PBEsol run on 2H-GeC, P = 4.5 GPa finished: lowest optical phonon at the zone centre (negative if imaginary) = 150.4 cm⁻¹, mean electronic relative permittivity = 7.819, long-wavelength refractive index (mean over directions) = 2.796, birefringence (extraordinary less ordinary index) = 0.059
rigid-ion Morse (force field) run on tetragonal ZrO₂ (space group P4₂/nmc) (remark: doubtful) finished: lowest optical phonon at the zone centre (negative if imaginary) = 436.3 cm⁻¹
PBE run on CoFe (space group P-6m2), -1% biaxial strain in the (0001) plane finished: lowest optical phonon at the zone centre (negative if imaginary) = 40.96 cm⁻¹
MACE-MPA-0 (machine-learned potential) run on cubic AlIr₂W (space group Fm3̄m) finished: lowest optical phonon at the zone centre (negative if imaginary) = -40.70 cm⁻¹
PBEsol run on tetragonal ordered Ge₀.₂₅Si₀.₇₅ (space group P4̄m2) finished: lowest optical phonon at the zone centre (negative if imaginary) = 112.4 cm⁻¹
PBE run on tetragonal Ti₂SnBaO₆ (space group P4/mmm) finished: lowest optical phonon at the zone centre (negative if imaginary) = -195.4 cm⁻¹
PBEsol run on WO3 (space group P4/nmm), +2.25% uniaxial strain along [001] finished: lowest optical phonon at the zone centre (negative if imaginary) = -116.1 cm⁻¹
PET-OMat-S (machine-learned potential) run on monoclinic PdTaNb₂Si₄ (space group Pm) finished: lowest optical phonon at the zone centre (negative if imaginary) = 82.27 cm⁻¹